Calculated properties

r²SCAN+rVV10 with HSE06 band edges gives P4/nmm CuMnAs(100) on top of R-3m Ba3Nb2O8(01-12) (remark: this method failed a lab check: a barrier's change between two metals on one substrate) an n-type Schottky barrier of 1.76 eV and a p-type Schottky barrier of 4.43 eV.
r²SCAN+rVV10 gives P63/mmc Zr(10-10) on I4/mcm W5Si3(100) a W_sep of 3.57 J/m2, a shortest distance across the interface of 2.57 angstrom and a work function of Zr minus that of W5Si3 of -0.75 eV.
r²SCAN+rVV10 with HSE06 band edges gives P63/mmc dysprosium(0001) on top of P-1 In4Sn3O12(01-1) (remark: this method failed a lab check: a barrier's change between two metals on one substrate; 4f levels left out) an n-type Schottky barrier of -0.52 eV and a p-type Schottky barrier of 3.30 eV.
r²SCAN+rVV10 with HSE06 band edges gives C2/m Nb6C5(11-1) on Fm-3m HfO2(111) (remark: this method failed a lab check: a barrier's change between two metals on one substrate) an n-type Schottky barrier of 1.37 eV and a p-type Schottky barrier of 4.06 eV.
r²SCAN+rVV10 predicts that P4/mmm iron platinum (101)/C2/c niobium pentoxide (100) has a shortest distance across the interface of 1.91 angstrom and an interfacial dipole shift of -0.32 eV.
r²SCAN predicts that a crystalline Ta3AlN4 electrode on amorphous zirconia, with 4.5 interfacial O atoms per nm² (remark: a learned potential made the glass; this method failed its lab check) has a metal gate effective work function of 4.190 eV.
r²SCAN+rVV10 predicts that P21/m Zn3Mo2O9(10-2)/C2/c tantalum pentoxide (111) has a W_sep of 1.17 J/m2, a shortest distance across the interface of 1.97 angstrom and an interfacial dipole shift of 0.04 eV.
a dielectric-dependent hybrid + SOC predicts that the β-(AlxGa1−x)2O3 (x = 0.375)/β-AlGaO3 heterojunction, strained to β-Al0.75Ga1.25O3 (010) (remark: this method failed a lab check: barrier for holes) has a hole barrier from β-Al0.75Ga1.25O3 into β-AlGaO3 of 0.029 eV.
r²SCAN with hybrid band edges predicts that an amorphous Sm0.7Si0.3O1.65 gate dielectric on 4H-SiC (remark: a learned potential made the glass; 4f levels left out) has a hole tunneling barrier of 2.317 eV.
HSE06 + SOC gives the AlxGa1−xP (x = 0.6875)/GaAs1−xPx (x = 0.75) heterojunction, strained to Al0.9375Ga0.0625P (001) an electron barrier from Al0.6875Ga0.3125P into GaAs0.25P0.75 of 0.422 eV, a hole barrier from Al0.6875Ga0.3125P into GaAs0.25P0.75 of -0.602 eV, a calculated bandgap of Al0.6875Ga0.3125P of 2.223 eV and a calculated bandgap of GaAs0.25P0.75 of 2.044 eV.
r²SCAN gives a crystalline yttrium electrode on amorphous alumina, with 2 interfacial O atoms per nm² (remark: a learned potential made the glass) a work function Φ of the detached electrode of 3.137 eV and an unrelaxed interfacial separation energy per unit area of 4.592 J/m2.
r²SCAN+rVV10 gives Pm-3n Nb3Au(110)/Pm-3m rubidium auride oxide (110) (remark: this method failed a lab check: work of separation) a W_sep of 2.00 J/m2.
r²SCAN+rVV10 predicts that the aluminum(001)–Mg-ended cubic perovskite-type potassium magnesium fluoride (001) interface has a film–substrate separation of 2.37 angstrom.
r²SCAN predicts that an AlFe electrode on amorphous hafnium oxide (remark: a learned potential made the glass; this method failed a lab check: effective work function on HfO₂) has a metal gate effective work function of 3.508 eV.
r²SCAN predicts that a molybdenum monoboride/InAlAs2(001) Schottky contact has a γ_int of 2.10 J/m2.
r²SCAN predicts that a titanium monosilicide/silicon(100) Schottky contact, with Ba segregation has a γ_int of 1.43 J/m2.